Calculated properties

When oxygen interstitial close to the amorphous Al₂O₃/amorphous InGa₃Zn₂O₈ interface (located 2.2 Å from interface 1 within a-InGa₃Zn₂O₈, at q = +2 bonded to 1 Al + 1 In + 1 Zn, at q = -2 bonded to 2 Al + 1 Ga + 1 Zn) is calculated with hybrid DFT (HSE06) (remark: one site in one model; includes a wider rearrangement of the stack; the defect moves or rebonds away from this site; not converged with the cell's size; this method missed its lab check), the (+2/0) charge transition level above the a-InGa₃Zn₂O₈ VBM is 1.34 eV, the conduction band minimum of amorphous InGa₃Zn₂O₈ minus the (+2/0) charge transition level is 1.52 eV, the (+2/0) charge transition level above the a-Al₂O₃ VBM is 1.09 eV and the conduction band minimum of amorphous Al₂O₃ minus the (+2/0) charge transition level is 4.34 eV.
When N-on-O substitutional defect near the amorphous HfO₂/amorphous InGa₃Zn₂O₈ heterointerface (1.5 Å from interface 1 in a-InGa₃Zn₂O₈, coordinated by 2 Ga and 1 Hf) is calculated with TASK (remark: one site in one model; the glass itself may hold the carrier; a nearby site is lower; a lower state of another sort isn't counted; includes a wider rearrangement of the stack; not converged with the cell's size; an unsure charge correction; its depth differs with its charge; the same calculation in HSE06 missed its lab check), the (+4/+3) charge transition level above the a-InGa₃Zn₂O₈ VBM is 1.80 eV.